The (20-21) surface plane of C2GaGeNb4 in P-6m2 was studied in r²SCAN, where its surface formation energy equals 2.1 J/m^2. BeMg24Te32Zn7 in P-43m was studied in HSEsol, where its calculated electronic band gap equals 2.8 eV. silicon(II) sulfide in Cmc2_1 was studied in the study of doping limits (r²SCAN+rVV10, against HSE06's band edges), where its p-type doping limit above the VBM equals -1.45 eV. Within r²SCAN, the (011) surface plane of Ge2O48PtSi21 in C2 is found to have a surface formation energy of 1.2 J/m^2. Ge3SiTi4 in P2_1/m was studied in a learned potential, at 300 K with vibrations, on a structure that the potential relaxed and DFT didn't, where its volume at 300 K from a machine-learned potential including vibrational effects equals 15.74 Å^3/atom. Within HSE, GeIn2N4Zn in Pmn2_1 is found to have a calculated electronic band gap of 1.7 eV. CuAu2AsSe4 in I-4 was studied in HSE, where its calculated electronic band gap equals 0.0 eV. The (0001) surface of Ru2B3 in P63/mmc was studied in the study of adsorption in HSE06+D4 (starting from r²SCAN's structures), where its H* adsorption energy ΔE_ads (hybrid DFT, HSE06+D4) equals -1.327 eV, its energy of adsorption of CO from the D4-corrected HSE06 hybrid functional equals -2.56 eV and its HSE06-D4 adsorption energy of H relative to that of CO equals 1.23 eV.